{"compound": "CsCaClBr2", "space_group": "Cmcm, orthorhombic", "method": "DFT (PBEsol)", "incompressibility [GPa]": 21}
{"compound": "HfZr2S3Se3", "space_group": "R3, rhombohedral", "method": "PET-MAD-S 1.6+D3(BJ) (machine-learned potential)", "incompressibility [GPa]": 36}
{"compound": "chalcopyrite AgAlSe2", "method": "DFT (PBEsol)", "incompressibility [GPa]": 62}
{"compound": "SrCo2Ga5", "space_group": "Immm", "method": "PET-OMat-S (machine-learned potential)", "incompressibility [GPa]": 66}
{"compound": "MgYCu4", "space_group": "F-43m", "method": "PET-MAD-S 1.6 (machine-learned potential)", "incompressibility [GPa]": 87}
{"compound": "Sc5PdGe4", "space_group": "P4/mmm, tetragonal", "method": "r2SCAN meta-GGA", "incompressibility [GPa]": 91}
{"compound": "Rb2ReF6", "space_group": "P-3m1", "method": "SevenNet-0+D3(BJ) (machine-learned potential)", "incompressibility [GPa]": 26}
{"compound": "ScAgCd2", "space_group": "Fm-3m, cubic", "method": "DFT (PBEsol)", "incompressibility [GPa]": 86}
{"compound": "Mg6TiSe8", "space_group": "Fm-3m, cubic", "method": "DFT (PBEsol)", "incompressibility [GPa]": 56}
{"compound": "Sr2Co3Sb4", "space_group": "P-4m2", "method": "PET-OMat-S (machine-learned potential)", "incompressibility [GPa]": 61}
{"compound": "LiSr2CuO4", "space_group": "P4/mmm", "method": "SevenNet-l3i5 (machine-learned potential)", "incompressibility [GPa]": 81}
{"compound": "FrKNaP", "space_group": "P-3m1, trigonal", "method": "DFT (PBEsol)", "incompressibility [GPa]": 7}